Calculated properties

MnTi2Br6 (C2/m) / r²SCAN+U / calculated electronic band gap 2.17 eV
Cu2CaTeBr2 (P21/c, #14) / HSE06 with spin-orbit coupling / calculated electronic band gap 0.44 eV
tetragonal zircon bismuth vanadate (I41/amd, #141) / HSE / calculated electronic band gap 3.75 eV
BeLiCl3 (Cmc21, #36) / GGA-PBE / calculated electronic band gap 5.89 eV
Hg3TeI4 (P1, #1) / HSE / calculated electronic band gap 2.14 eV
HfCdTl2Se4 (I-42m, #121) / DD-r²SCANH with spin-orbit coupling / calculated electronic band gap 1.81 eV
Ag2S4O13 (C2) / HSE / calculated electronic band gap 5.06 eV
SmRh5 (F-43m) / GGA-PBE (remark: 4f levels left out) / calculated electronic band gap 0.00 eV
Mg3OC2N4 (P-3m1, #164) / r²SCAN / calculated electronic band gap 4.18 eV
Rh2Ge3Se3 (R-3, #148) / HSE / calculated electronic band gap 0.00 eV
Li8O7B2 (C2/c, #15) / HSE / calculated electronic band gap 6.25 eV
RbHgNbF6 (F-43m) / HSE / calculated electronic band gap 3.48 eV
LaAcSe2I2 (R-3m) / HSEsol / calculated electronic band gap 3.53 eV
RbCsSe (P4/mmm, #123) / HSE / calculated electronic band gap 2.70 eV
AlMn4LiAs4 (I-42m, #121) / r²SCAN / calculated electronic band gap 0.82 eV
LiVB4 (P6/mmm) / r²SCAN / calculated electronic band gap 0.00 eV
Ni3MoO6 (C2) / r²SCAN+U / calculated electronic band gap 1.64 eV
LiH6AsO6 (P1, #1) / r²SCAN+rVV10 / calculated electronic band gap 5.23 eV
Bi2AuLi5 (I-42d, #122) / HSE / calculated electronic band gap 0.00 eV
MoCrO4 (Cmmm, #65) / HSE / calculated electronic band gap 1.67 eV
PdCs2I3Br3 (P4/mmm, #123) / HSE / calculated electronic band gap 0.47 eV
HfSr2S4 (I4/mmm, #139) / HSE06 with spin-orbit coupling / calculated electronic band gap 1.34 eV
BaUO4 (barium uranate) (R-3m, #166) / r²SCAN / calculated electronic band gap 2.12 eV
TaRh2SbO8 (Imm2, #44) / HSE / calculated electronic band gap 2.41 eV
Cs2LaLuO4 (C2/m) / HSE / calculated electronic band gap 3.88 eV
LuHS2 (P21/m, #11) / HSE / calculated electronic band gap 2.82 eV
BaCsF3 (Cmcm, #63) / r²SCAN / calculated electronic band gap 6.73 eV
Mg2In2Se5 (P-3m1) / HSE / calculated electronic band gap 1.45 eV
SnMgP2 (P41212, #92) / r²SCAN / calculated electronic band gap 1.51 eV
MgAu2S2 (I-42d) / HSE / calculated electronic band gap 2.30 eV
CsGaCl4 (cesium tetrachlorogallate) (I41/a, #88) / GGA-PBE / calculated electronic band gap 4.30 eV
NbSiBr7Cl (C2/m) / HSE / calculated electronic band gap 1.98 eV